Simulation summary

At the r2SCAN level, RuNiCuAl₃ (P3m1) shows a density of states within about 0.4 eV of the Fermi energy of 0.432 states/eV per atom.